{"formula": "phi-AgIn2", "sg": "I4/mcm", "case": "Na substituting for In, 1 in 16", "xc": "GGA-PBEsol", "substitution energy [eV]": -0.15}
{"formula": "RhGaSe3", "case": "neutral Ga vacancy in a sheet, 20-atom cell, from the pure elements", "xc": "r²SCAN", "formation energy [eV]": 3.02}
{"formula": "vanadium carbide (V3C)", "sg": "Pmmn", "case": "(100) facet, 4.1-Å-thick slab", "xc": "LDA", "density of states within about 0.2 eV of the Fermi level [states/eV per atom]": 1.223}
{"formula": "Ge3Sb2SeTe5", "sg": "Cm", "case": "neutral vacant Te site (Va_Te) (site 5 of 5), 33-atom supercell", "xc": "HSE06", "density of states within about 0.4 eV of the Fermi level [states/eV per atom]": 0.358}
{"formula": "AlInAsSb", "sg": "Pmn21", "case": "(110) facet, 11.2-Å-thick slab", "xc": "LDA", "ionization energy [eV]": 5.04}
{"formula": "intermetallic RuCuZn2", "sg": "R-3m", "case": "(10-10) facet, 7.7-Å-thick slab", "xc": "r²SCAN", "work function [eV]": 4.45}
{"formula": "B2 IrAl", "sg": "Pm-3m", "case": "V substituting for Ir, 1 in 16", "xc": "r²SCAN", "density of states within about 0.4 eV of the Fermi level [states/eV per atom]": 0.199, "spin polarisation near the Fermi level [%]": -4.59, "net spin moment of the cell [μB]": 3.012, "largest spin moment on one atom [μB]": 2.315}
{"formula": "strontium manganese copper arsenide (Sr2MnCu3As4)", "sg": "P-4m2", "case": "Sb incorporated on the As sublattice (Sb_As) (site 2 of 3), 1-in-16 replacement", "xc": "GGA-PBEsol", "remark": "not the ground state", "lattice constant a [Å]": 4.292, "lattice constant c [Å]": 10.14, "mean distance from the doped site to its 4 nearest neighbours [Å]": 2.593, "change in volume per atom [%]": 1.218}
{"formula": "magnesium tin antimonide (Mg4SnSb)", "sg": "P4/mmm", "case": "(101) facet, 3.9-Å-thick slab", "xc": "GGA-PBEsol", "surface energy [J/m2]": 0.53}
{"formula": "GdIr2Si2", "sg": "I4/mmm", "case": "(100) surface, 8.1 Å film", "xc": "v2-sregTM", "remark": "not the ground state", "work function [eV]": 4.36}
{"formula": "Cu2GeSSe2", "sg": "Cmc21", "xc": "GGA-PBEsol", "volume [Å³/atom]": 20.0}
{"formula": "intermetallic CoNi3Cu2Al6", "sg": "Amm2", "case": "neutral Cu antisite on the Ni site (Cu_Ni) (site 1 of 3), 24-atom supercell", "xc": "LDA", "remark": "doubtful", "net spin moment of the cell [μB]": 0.000, "largest spin moment on one atom [μB]": 0.000}